First-principles data

[r2SCAN+rVV10] hydroxylated (101) face of α-cristobalite SiO2 with 4.9 OH nm⁻² present as single silanols, band of the bend of CH bonded to two C (the 5th highest in wavenumber of 8 such; one mode per cell) at the reacting site after the step O-H* + SiPh(OMe)3 → O-SiPh(OMe)2* + MeOH, 1.6 nm² supercell (remark: not checked against measurements; the product may have lower forms): infrared intensity per cell for polarization perpendicular to the surface = 0.2 km/mol